dissociation of adsorbed H₂ into 2 adsorbed H atoms on Mo(110) at a Cl precoverage of 5.3 nm⁻² (1.12 nm² cell) was studied in harmonic transition-state theory on rev-vdW-DF2 (remark: this method missed its lab check on clean surfaces' barriers), where its log10(kf/s⁻¹) at 200 °C equals 12.8, its log10(kf/s⁻¹) at 300 °C equals 12.8, its log10(kf/s⁻¹) at 400 °C equals 12.8, its log10(k_rev/s⁻¹) at 300 °C, per site at unit coverages equals 4.6 and its log10 of the reactive sticking coefficient at 300 °C, neglecting site blocking by the layer equals -0.9.

Within r2SCAN ΔSCF, an In atom (neighbours O at 2.03, 2.09, 2.11, 2.22 and 2.26 Å; nearest metal Zn at 3.07 Å; 2.07 Å from the defect) at an O vacancy (charge +2; the missing O was bonded to 3 In; nearest metals In at 2.1 Å, In at 2.2 Å, In at 2.2 Å, Zn at 3.0 Å and In at 3.2 Å) in amorphous InGaZnO₄ (remark: not checked against measurements; a learned potential made the glass; without the cell's charged background, about 0.2 eV higher per unit of positive charge) is found to have an In 3d core-level binding energy shift relative to the In average in the defect-free film of 0.27 eV.

Within PBEsol, β1-NiZn (P4/mmm) (remark: not checked against measurements) is found to have an electron-phonon coupling strength λ of 0.121, a λtr along the a axis of 0.134, a transport electron-phonon coupling constant λtr along c of 0.144 and a logarithmic average phonon frequency ω_log of 16.9 meV.

The reaction Si-O + H2O → Si-OH + H-O of one molecule with one Si-O bond in amorphous SiOCN with 11% H (modelled as Si40O40N18C10H14) (at one 1.65 Å bond picked for a low transition state, with the attacked Si bonded to 2 O and 2 N, and the leaving O to 2 Si at an angle of 134° to the bond) was studied in r2SCAN on r2SCAN+rVV10 geometries (remark: not checked against measurements; the glass is a bond-switching model), where its energy of the unreacted molecule adjacent to the bond vs. the isolated molecule and guest-free glass equals -0.46 eV.

A C atom (in C2H5Zn; bonded to 3 H and C) of reacted ZnEt2 (split into C2H5Zn (on N and Si) and C2H5 (on Si)) on bare β-Si3N4(0001) (coverage 0.67 per nm²) was studied in HSE06 ΔSCF on r2SCAN+rVV10 geometries (remark: its lab check passed, but had no case like this; the surface is metastable, as it has a lower form; other products may be lower), where its EB(C 1s) (adsorbate-free surface E_vac = 0, calibrated to one experimental line) equals 290.30 eV.

Within CCSD(T)//PBE0-D3(BJ), the gas-phase reaction InCl2(StBu) → InCl2(SH) + Me2C=CH2 (remark: not checked against measurements) is found to have an enthalpy of activation, ΔH‡, at T = 298 K for one step of 213.8 kJ/mol.

a pair of neutral O and Pb atoms in vacuum (lowest electronic state found, spin-unrestricted) was studied in scalar-relativistic r2SCAN, where its ⟨S**2⟩ at r = 0.5 Å equals 2.01, its ⟨S**2⟩ at r = 0.6 Å equals 2.01, its ⟨S**2⟩ at r = 0.7 Å equals 2.01, its ⟨S**2⟩ at r = 0.8 Å equals 2.01, its ⟨S**2⟩ at r = 0.9 Å equals 2.01 and its ⟨S**2⟩ at r = 1 Å equals 2.01.

Within HSE06 ΔSCF on r2SCAN geometries, a F–Si defect pair (F_{O}–Si_{Hf}) in monoclinic hafnium(IV) oxide (charge -1, on the O site with 4 Hf at 2.14 to 2.25 Å, atom: Si with 3 O at 1.75 to 1.81 Å, part of the defect) (remark: such values missed their lab check; the frozen core may make Si's shifts 10 to 20% too large) is found to have a Si 2p core-level shift with respect to Si_Hf in the 0 charge state of -3.20 eV.

An unsupported nanowire of diameter 0.49 nm with its axis along [0001], made of elemental ruthenium (P6₃/mmc) (6 atoms per repeat) was studied in RPBE on rescaled r2SCAN geometries (remark: not checked against measurements), where its per-atom excess energy E_exc vs. bulk (0 K) equals 1.949 eV atom⁻¹ and its excess energy per unit nominal surface area at 0 K equals 2.78 J m-2.

An O atom (in C2F3O2; bonded to C; accepting an H bond from O) of the adsorbed product of the step OH* + CF3COOH → O2CCF3* + H2O on hydroxylated anatase TiO₂ (001) facet with 4.7 singly coordinated OH groups per nm² (coverage 0.78 per nm²) was studied in HSE06 ΔSCF on r2SCAN+rVV10 geometries (remark: not checked against measurements; the real surface's full reconstruction is left out; the product may have lower forms), where its ΔEB(O 1s) relative to C-bonded O in CF₃COOH gas equals -1.86 eV.

Within RPBE-D3(0) on r2SCAN+rVV10 geometries, a single xenon atom on a suspended graphene membrane with one six-membered ring removed and the 6 pore-rim atoms replaced by oxygen (remark: r2SCAN+rVV10 missed its lab check on the few such cases measured; partly strain, at r2SCAN+rVV10's lattice constant) is found to have a transition-state energy ETS for crossing the membrane, relative to the free gas of 1.86 eV and a through-plane migration barrier (physisorbed state → TS) of 2.01 eV.

(Zn, Mo) co-doped layered hexagonal GaN with 6.25% Zn and 2.08% Mo on the cation sites, layers held flat (stress-free, one quasi-random Ga44Zn3MoN48 cell) was studied in PBEsol (remark: not checked against measurements), where its relative energy with respect to the wurtzite phase equals 407.2 meV per formula unit.

gaseous Mg(OH) (name: hydroxomagnesium) was studied in ωB97M-V//ωB97X-D3(BJ) (remark: not checked against measurements), where its vertical ionization energy equals 7.39 eV, its adiabatic ionisation energy equals 7.33 eV, its vertical electron affinity equals 1.11 eV, its adiabatic electron affinity EA_ad equals 1.19 eV and its negative-ion vertical detachment energy equals 1.23 eV.

A Cl atom (bonded to Ti, and to Al of the surface; one of 4 alike) of intact adsorbed TiCl4 on bare AlN(10-10) (coverage 1.08 per nm²) was studied in HSE06 ΔSCF on r2SCAN+rVV10 geometries (remark: its lab check passed, but had no case like this; partly dissociated, with a bond stretched by over 18%), where its EB(Cl 2p3/2) (adsorbate-free surface E_vac = 0, calibrated to one experimental line) equals 204.06 eV.

Within r2SCAN+rVV10//PBE0-D3(BJ), the gas-phase reaction CH3N(CH3)CH2C(CH3)O → CH3N(CH2)CH3 + CH3CO (remark: not checked against measurements) is found to have a ΔH_rxn at 298 K of 284.2 kJ/mol.

Sc/F co-doped o-ZrO₂ (nonpolar Pbcn, Sc on 6.25% of cation sites, F on 3.12% of anion sites) (stress-free, one quasi-random Zr30Sc2O62F2 cell) was studied in r2SCAN+rVV10 (remark: not checked against measurements), where its pseudocubic short-axis length equals 5.015 Å, its length of the middle pseudocubic axis equals 5.193 Å and its maximum pseudocubic lattice parameter equals 5.630 Å.